wurtzite aluminium nitride [P6₃mc, #186], B(Al)–Nᵢ center, charge +2, spin 1/2, about Cs symmetry, nucleus: N with 1 N at 1.41 Å and 3 Al at 1.94 to 2.21 Å, 1.41 Å from the atom with the most spin
functional: PBEsol on HSE06 geometries
¹⁴N Fermi contact hyperfine constant: 0.39 MHz
axial part b of the ¹⁴N hyperfine interaction (A∥ = a_iso + 2b): 7.30 MHz
e²Qq/h (¹⁴N): 5.12 MHz
local spin population from Voronoi analysis: 0.130 electrons

hexagonal gallium mononitride, Ca(Ga)–Liᵢ center, charge +1, spin 1/2, about Cs symmetry, nucleus: N with 4 Ga at 1.92 to 1.95 Å, 2.81 Å from the atom with the most spin, mean of 2 alike
functional: DFT-HSE06
¹⁴N Fermi contact hyperfine constant: 4.43 MHz
axial part b of the ¹⁴N hyperfine interaction (A∥ = a_iso + 2b): 3.46 MHz
e²Qq/h (¹⁴N): 0.25 MHz
nuclear quadrupole coupling asymmetry η: 0.47
local spin population from Voronoi analysis: 0.060 electrons
PAW-sphere s spin population of the atom: 0.002 electrons